Crystal  Space group  System  Theory  Result
Sr₃ZrTiRuO₉  P3m1, trigonal  -0.8% uniaxial strain along [0001]  r²SCAN  average DOS within approximately ±0.4 eV of the Fermi level 0.160 states/eV per atom; spin polarization near EF -99.15 %; largest on-site spin moment 1.113 Bohr magnetons
Heusler MnNi₂Sn  Fm-3m, cubic  -1% uniaxial strain along [110]  MACE-MPA-0 (machine-learned potential)  energy difference ΔE with respect to the unstrained lattice 0.368 meV/atom; tension-positive uniaxial stress -0.806 GPa